Calculated properties

Calculations on a scandium-for-rhodium substitution (ScRh) in PdRhSe3 [R-3, #148] (1 out of 6) with PBEsol+DMFT yield a largest lasting magnetic moment of any d shell in the paramagnetic regime of 0.108 Bohr magnetons and a largest instantaneous d-electron local moment of 1.233 Bohr magnetons.

With PBEsol+DMFT, we obtain for the (110) MnRh2Sc surface [Fm-3m, #225] (8.7 Å slab) a largest lasting magnetic moment of any d shell in the paramagnetic regime of 4.031 Bohr magnetons and a largest instantaneous d-electron local moment of 4.121 Bohr magnetons.

With PBEsol+DMFT, we obtain for pyrite-type F2Fe a largest lasting magnetic moment of any d shell in the paramagnetic regime of 3.923 Bohr magnetons and a largest instantaneous d-electron local moment of 3.933 Bohr magnetons.

Calculations on CoFe5Ni2 [P2/m, #10] (distant dopant pair) with PBEsol+DMFT yield a largest lasting magnetic moment of any d shell in the paramagnetic regime of 2.196 Bohr magnetons and a largest instantaneous d-electron local moment of 2.564 Bohr magnetons.